Simulation summary

## Ca2 In2 N1 Sr2 (space group I41/amd)
DFT (r2SCAN) results
density of states within about 0.4 eV of the Fermi energy: 0.369 states/eV per atom

## Br6 In2 Zr1 (space group R-3)
rev-vdW-DF2 results
Voigt–Reuss–Hill shear modulus: 3.09 GPa
modulus of elasticity (Hill average): 8.66 GPa
C11: 20.60 GPa
C12: 12.73 GPa
C13: 11.01 GPa
C33: 22.60 GPa

## Al1 Co2 Cu1 Pt4 (space group Cm)
EAM (force field) results
atomic volume: 13.5 Å3/atom

## (001)-oriented O6 Ta2 Ti1 surface (space group P42/mnm), film thickness 13.3 Å
DFT (PBEsol) results
remark: doubtful
work function: 3.48 eV

## Ba1 Ca1 Cd1 Sb2 (space group Cmc21), Ag substituting for Cd (AgCd), substituted fraction x = 1/6
DFT (r2SCAN) results
cell length a: 4.744 angstrom
b lattice parameter: 18.75 angstrom
lattice parameter c: 7.475 angstrom
average of the 4 shortest interatomic distances from the doping site: 2.889 angstrom
volume change per atom: -0.700 %

## Pt5AgZn6 (space group Cmmm), (010) surface, 18.0 Å film
DFT (PBEsol) results
density of states within about 0.2 eV of the Fermi energy: 0.296 states/eV per atom

## (11-20)-oriented C2 Ga2 Mo3 Ti1 surface (space group P3m1), film thickness 6.1 Å
r2SCAN+D3(BJ)-ATM results
calculated electronic band gap: 0.00 eV

## Ca5Au2 (space group C2/c), (001) surface, 11.4 Å film
hybrid DFT (HSE06) results
calculated electronic band gap: 0.00 eV